Calculated properties

GaIn6P7 [R3m], -0.8% biaxial strain in the (0001) plane | PET-OMat-S (machine-learned potential) | energy relative to the unstrained cell: 1.293 meV/atom | mean in-plane stress, positive in tension: -1.044 GPa
rock-salt titanium(III) nitride [Fm3̄m, No. 225], under uniaxial strain of +1% in the [110] direction | PET-OMAD-S (machine-learned potential) | energy relative to the unstrained cell: 1.089 meV/atom | uniaxial stress, positive in tension: 3.755 GPa